DFT results

Q: What does r²SCAN give for a pair of substitutional titanium (replacing aluminum) and interstitial fluorine atoms in copper dialuminide (I4/mcm, No. 140) (θ phase structure, 96-site supercell) (remark: not checked against measurements; the interaction reaches far, so further shells and periodic images may matter; only an order of magnitude, with no vibrational entropy)?
A: The log10 of the equilibrium association constant K = [XY]/([X][Y]) in dilute solution at 100 °C (pair and free-solute concentrations per host atom) is 3.3 and the log10 of the equilibrium association constant K = [XY]/([X][Y]) in dilute solution at 400 °C (pair and free-solute concentrations per host atom) is 2.2.

Task: estimate the r²SCAN result for the Ti-O pair (Ti on Mo's site and interstitial O) in Mo (Im-3m) (108-site supercell) (remark: not checked against measurements; only an order of magnitude, with no vibrational entropy).
Answer: log10 of the equilibrium association constant K = [XY]/([X][Y]) in dilute solution at 100 °C (pair and free-solute concentrations per host atom) 11.8 and log10 of the equilibrium association constant K = [XY]/([X][Y]) in dilute solution at 400 °C (pair and free-solute concentrations per host atom) 6.7

Q: What does r²SCAN give for the Ti–Ti solute pair (both atoms on Cu lattice sites) in copper (Fm-3m, No. 225) (108-site supercell) (remark: not checked against measurements; the interaction reaches far, so further shells and periodic images may matter; only an order of magnitude, with no vibrational entropy)?
A: The log10 of the equilibrium association constant K = [XY]/([X][Y]) in dilute solution at 100 °C (pair and free-solute concentrations per host atom) is 2.6 and the log10 of the equilibrium association constant K = [XY]/([X][Y]) in dilute solution at 400 °C (pair and free-solute concentrations per host atom) is 2.0.

Task: estimate the PBEsol on rescaled r²SCAN geometries result for the Al-O pair (Al on Si's site and O off-centre on a vacant Ni site) in NiSi (Pnma) (MnP type structure, 96-site supercell) (remark: not checked against measurements; may include binding to the vacancy beside O; only an order of magnitude, with no vibrational entropy).
Answer: log10 of the equilibrium association constant K = [XY]/([X][Y]) in dilute solution at 100 °C (pair and free-solute concentrations per host atom) 8.6 and log10 of the equilibrium association constant K = [XY]/([X][Y]) in dilute solution at 400 °C (pair and free-solute concentrations per host atom) 5.0

Q: What does RPBE on rescaled r²SCAN geometries give for a pair of substitutional ruthenium (replacing aluminum) and interstitial hydrogen atoms in aluminum (Fm-3m, No. 225) (108-site supercell) (remark: not checked against measurements; takes r2SCAN's k-mesh correction, which is too large for this functional; only an order of magnitude, with no vibrational entropy)?
A: The log10 of the equilibrium association constant K = [XY]/([X][Y]) in dilute solution at 100 °C (pair and free-solute concentrations per host atom) is 1.8 and the log10 of the equilibrium association constant K = [XY]/([X][Y]) in dilute solution at 400 °C (pair and free-solute concentrations per host atom) is 1.5.

Task: estimate the RPBE on rescaled r²SCAN geometries result for a pair of substitutional aluminum (replacing rhodium) and interstitial oxygen atoms in rhodium (Fm-3m, No. 225) (108-site supercell) (remark: not checked against measurements; the interaction reaches far, so further shells and periodic images may matter; only an order of magnitude, with no vibrational entropy).
Answer: log10 of the equilibrium association constant K = [XY]/([X][Y]) in dilute solution at 100 °C (pair and free-solute concentrations per host atom) 11.4 and log10 of the equilibrium association constant K = [XY]/([X][Y]) in dilute solution at 400 °C (pair and free-solute concentrations per host atom) 6.6

Task: estimate the RPBE on rescaled r²SCAN geometries result for the Cu-In pair (Cu on Ag's site and In on Ag's site) in Ag (Fm-3m) (108-site supercell) (remark: not checked against measurements; only an order of magnitude, with no vibrational entropy).
Answer: log10 of the equilibrium association constant K = [XY]/([X][Y]) in dilute solution at 100 °C (pair and free-solute concentrations per host atom) 1.7 and log10 of the equilibrium association constant K = [XY]/([X][Y]) in dilute solution at 400 °C (pair and free-solute concentrations per host atom) 1.6

Q: What does r²SCAN give for the C–C interstitial–interstitial complex in ruthenium (P6_3/mmc, No. 194) (96-site supercell) (remark: not checked against measurements; may not be converged with the cell's size; may not be converged with the k-mesh; only an order of magnitude, with no vibrational entropy)?
A: The log10 of the equilibrium association constant K = [XY]/([X][Y]) in dilute solution at 100 °C (pair and free-solute concentrations per host atom) is 0.4 and the log10 of the equilibrium association constant K = [XY]/([X][Y]) in dilute solution at 400 °C (pair and free-solute concentrations per host atom) is 0.2.